α-quartz SiO2(10-10) at 7.6 vicinal silanol groups/nm², etch step (*O)2SiF2 + HF(g) → (*O)SiF3 + *OH (HF breaking the Si-O back bond; once the site has reacted with 1 HF), 1.31 nm² supercell by r2SCAN+rVV10 → highest occupied level of the slab (before the step, relative to vacuum) -8.29 eV, lowest unoccupied level of the slab (before the step, relative to vacuum) -2.08 eV, change in the cell's outward dipole (at the transition state, from the surface before the step) -0.24 e Å
H-terminated Ge(110) (one H per surface Ge atom), etch step (*Ge)GeH3 → *GeH + GeH2(g) (GeH2 leaving; once the site has reacted with 2 H2), 1.36 nm² supercell by r2SCAN+rVV10 (remark: its k-points omit Γ, so the gap may be too wide) → highest occupied level of the slab (before the step, relative to vacuum) -4.99 eV, lowest unoccupied level of the slab (before the step, relative to vacuum) -2.87 eV
amorphous Si3N4 substrate covered with NH2 at 4.3 per nm² and NH at 4.3 per nm², etch step (*N)SiF3 + HF(g) → *NH + SiF4(g) (HF breaking the last Si-N back bond, with a neighbouring group of the surface as the proton's relay; once the site has reacted with 2 HF), at the Si atom initially coordinated to three F at 1.58, 1.58 and 1.58 Å and one N at 1.67 Å, breaking the 1.67 Å bond, 1.16 nm² supercell by r2SCAN+rVV10 (remark: its edge-sharing tetrahedra may be unusually reactive; one patch of a glass that a learned potential made; one site of one small amorphous model; the surface is metastable, as it has a lower form) → highest occupied level of the slab (after the step, with any gaseous product gone, relative to vacuum) -4.49 eV, lowest unoccupied level of the slab (after the step, with any gaseous product gone, relative to vacuum) -0.84 eV, change in the cell's outward dipole (after the step, with any gaseous product gone, from the surface before the step) 0.41 e Å